{"compound": "ThAu", "space_group": "Cmcm", "method": "r2SCAN", "cohesive energy [eV/atom]": 5.35}
{"compound": "Ni2La5Sb", "space_group": "I4/mcm, tetragonal", "method": "r2SCAN", "field gradient Vzz (Ni) [×10²¹ V/m²]": -2.13, "field gradient's asymmetry (Ni)": 0.36, "quadrupole coupling size (Ni) [MHz]": 8.34, "highest NQR line (Ni) [MHz]": 4.26, "field gradient Vzz (Sb) [×10²¹ V/m²]": -2.11, "field gradient's asymmetry (Sb)": 0.00}
{"compound": "K2B12H12", "space_group": "Fm-3, cubic", "system": "at 300 K", "method": "r2SCAN", "lattice thermal conductivity [W/(m K)]": 0.72, "isotopically pure lattice thermal conductivity [W/(m K)]": 0.75, "lattice thermal conductivity in 100 nm grains [W/(m K)]": 0.67, "lattice thermal diffusivity [mm²/s]": 0.52}
{"compound": "IrNa4O4", "space_group": "I4/m, tetragonal", "method": "r2SCAN", "field gradient Vzz (Ir) [×10²¹ V/m²]": 54.1, "field gradient's asymmetry (Ir)": 0.00}